Calculated properties

Crystal; System; Method; Remark; Result
silicon (100) surface, 2×1 dimer reconstruction, with one hydrogen atom on each dimer atom; "reaction AcOH → OAc* + H* (by O-H scission, opening one of the surface's Si-Si bonds; AcOH = acetic acid), 1.18 nm² supercell"; r²SCAN+rVV10; this method missed its lab check on barriers; "activation barrier from the adsorbed state 1.45 eV; E_TS relative to the separated reactants 1.09 eV"
bare monoclinic HfO2(-111); ligand transfer O* + MoF6 → O-MoF5* + F*, which hands F to a top Hf atom (originally bonded to 6 O), 1.31 nm² cell; RPBE//r²SCAN+rVV10; "not checked against measurements; a higher saddle may lie on the way"; "activation energy from the adsorbed state 0.22 eV; transition state energy with respect to the separated reactants -0.72 eV; barrier height for the reverse reaction 0.57 eV"
a-SiO2, surface OH number density = 4.1 per nm²; "etch step (*O)2SiF2 + HF(g) + NH3(g) → (*O)SiF3 + *OH + NH3(g) (HF breaking the Si-O back bond, with NH3 as the proton's relay; once the site has reacted with 1 HF), initial bond lengths at one Si site: Si–F 1.57 and 1.58 Å, Si–O 1.59 and 1.61 Å, cell area 1.45 nm²"; HSE06-D3(BJ)//r²SCAN+rVV10; "r2SCAN+rVV10 missed its lab check on barriers; a higher saddle may lie on the way; one patch of a glass that a learned potential made; one site of one small amorphous model; the surface is metastable, as it has a lower form"; "activation energy from the adsorbed state 0.66 eV; transition state energy with respect to the separated reactants -1.08 eV; reverse barrier from an intermediate 0.52 eV; effective activation energy E_a,eff (largest uphill climb from any state to a later one, desorption included) 1.19 eV"
GaN(0001), with three Cl for every four top Ga atoms; etch step *GaCl + *N + HF(g) + H2O(g) → *GaCl-F + *N-H + H2O(g) (HF splitting its H-F bond over GaCl and N, with H2O as the proton's relay), four-coordinate nitrogen site, initial bond distances to gallium 1.93, 1.94, 1.95 and 1.98 Å, 1.05 nm² cell; rev-vdW-DF2//r²SCAN+rVV10; "not checked against measurements; a higher saddle may lie on the way; other bonds change too; the polar slab has an unscreened field; the saddle covers only a later part of the step"; "activation energy from the adsorbed state 1.94 eV; transition state energy with respect to the separated reactants 0.96 eV; effective activation energy E_a,eff (largest uphill climb from any state to a later one, desorption included) 1.94 eV"
clean (100)-oriented TiN surface; "reaction Ru(chd)(CO)3 → Ru(chd)(CO)2* + CO* (Ru(chd)(CO)3 = tricarbonyl(1,3-cyclohexadiene)ruthenium) at a full inhibitor layer of acetylacetone (enol) (bound by Hacac → C5H7O2* + ½ H2; 3.4 per nm²), 1.78 nm² supercell"; r²SCAN+rVV10; "not checked against measurements; from a constrained structure, not a true saddle; its electronic state is in doubt"; activation barrier from the adsorbed state 3.19 eV
Ge(111)-Cl surface; "reaction H2(g) + Cl* → H* + HCl(g) (exchange with a surface group; the two bonds swap partners) at a surface Ge atom, 1.25 nm² surface cell"; HSE06-D3(BJ)//r²SCAN+rVV10 with a CCSD(T) cluster correction; not checked against measurements; "activation energy from the adsorbed state 2.39 eV; E_TS relative to separated reactants 2.35 eV; ΔE‡_rev (adsorbed products) 2.09 eV"
H-covered Si0.75Ge0.25(001)-2×1, strained to the lattice of Si (−1.0%); "reaction SiH4(g) + H* → SiH3* + H2(g) (exchange with a surface group; the molecule's Si atom gives one of its own H atoms to the leaving group, and takes the surface's) at a surface Si atom, 2.36 nm² cell"; HSE06-D3(BJ)//r²SCAN+rVV10; "not checked against measurements; one random arrangement of the alloy"; "activation energy from the adsorbed state 2.37 eV; E_TS relative to separated reactants 2.07 eV; ΔE‡_rev (adsorbed products) 2.40 eV; maximum uphill energy along the full pathway through desorption, from any state to any later one 2.37 eV"
β-Si3N4(0001) with a mixed termination of 6.0 NH2 nm⁻² and 6.0 NH nm⁻²; "etch step (*N)SnF3 + HF(g) + H2O(g) → *NH + H2O(g) + SnF4(g) (HF breaking the last Sn-N back bond, with H2O as the proton's relay; once the site has reacted with 2 HF; Sn in place of the reacting Si atom; the site also has a dative bond to *NH; the site also has a dative bond to *NH2), 1.50 nm² surface cell"; r²SCAN+rVV10; "this method missed its lab check on barriers; a higher saddle may lie on the way; the saddle covers only part of the step"; "activation energy from the adsorbed state 1.26 eV; TS energy relative to isolated reactants -0.05 eV; ΔE‡_rev (adsorbed products → TS) 1.72 eV; largest forward energy span between any two states of the reaction profile, including desorption 3.21 eV"
otherwise H-covered Ge(001)-2×1; "reaction BH3(g) → BH2* + H* (dissociative adsorption; BH2 goes to the Sn atom and H to the Ge atom) at the two atoms of one dimer (bare Ge and bare Sn), 2.56 nm² cell"; r²SCAN+rVV10; this method missed its lab check on barriers; "activation energy from the adsorbed state 0.21 eV; E_TS relative to separated reactants -1.10 eV; reverse activation barrier E_a(rev) 0.36 eV"
otherwise H-covered 4H-SiC(0001); "reaction CH3* + H* → CH2* + H2(g) (elimination from an adsorbed fragment; the group's H leaves with the other site's H, and its C atom bonds to that site) at two neighbouring top atoms (Si-CH3 and Si-H), 0.98 nm² cell"; r²SCAN+rVV10; not checked against measurements; "E_a 3.83 eV; ΔE‡_rev (adsorbed products → TS) 1.16 eV"
(2×1)-reconstructed Si0.5Ge0.5(100) with each dimer atom capped by one H; reaction Ge-H* + AsH3 → Ge-AsH2* + H2, 1.22 nm² supercell; r²SCAN+rVV10; "this method missed its lab check on barriers; one random arrangement of the alloy"; "activation barrier from the adsorbed state 1.88 eV; E_TS relative to the separated reactants 1.66 eV"
H-covered In0.5Ga0.5P(001)-2×2; "reaction Ga(CH3)3(g) + H* → Ga(CH3)2* + CH4(g) (exchange with a surface group; the molecule's C atom bonds to the surface group's H atom, and the rest of the molecule stays on the surface) at a surface P atom, one H on each dimer, 1.28 nm² cell"; r²SCAN+rVV10; "not checked against measurements; one random arrangement of the alloy"; "activation energy from the adsorbed state 0.98 eV; E_TS relative to separated reactants -0.01 eV; ΔE‡_rev (adsorbed products) 1.28 eV; maximum uphill energy along the full pathway through desorption, from any state to any later one 0.98 eV"